First-principles data

single Cu adatom at an A step (with a square microfacet) of Os(0001) / r2SCAN+rVV10 / step attachment energy at the ascending step edge, relative to the terrace (negative if bound to the step) -0.994 eV
a single Pd adatom at an A step (with a square microfacet) of Hf(0001) / r2SCAN+rVV10 (remark: the slab's magnetism may be an artefact) / step attachment energy at the ascending step edge, relative to the terrace (negative if bound to the step) -0.584 eV
single antimony adatom at a close-packed step of Ir(100) / RPBE / step attachment energy at the ascending step edge, relative to the terrace (negative if bound to the step) 0.169 eV
a single Mg adatom at an A step (with a square microfacet) of Rh(111) / DFT-PBEsol / step attachment energy at the ascending step edge, relative to the terrace (negative if bound to the step) -0.885 eV
a single Ru adatom at an A step (with a square microfacet), with Co in every third site of its edge, of Ru(0001) / r2SCAN+rVV10 (remark: the program warned about an electronic state; functionals disagree on its spin; the added element's arrangement is assumed) / step attachment energy at the ascending step edge, relative to the terrace (negative if bound to the step) -1.079 eV
a single Au adatom at a close-packed step of W(110) / r2SCAN+rVV10 (remark: the slab's magnetism may be an artefact) / step attachment energy at the ascending step edge, relative to the terrace (negative if bound to the step) -0.356 eV
single indium adatom at a close-packed step of Pt(100) / RPBE / step attachment energy at the ascending step edge, relative to the terrace (negative if bound to the step) -0.147 eV
single Cr adatom at an A step (with a square microfacet) of Al(111) / DFT-PBEsol / step attachment energy at the ascending step edge, relative to the terrace (negative if bound to the step) -1.033 eV
single Ag adatom at a triangular-microfacet step edge (B step) on the (0001) face of Zr / r2SCAN+rVV10 (remark: the slab's magnetism may be an artefact) / step attachment energy at the ascending step edge, relative to the terrace (negative if bound to the step) -0.363 eV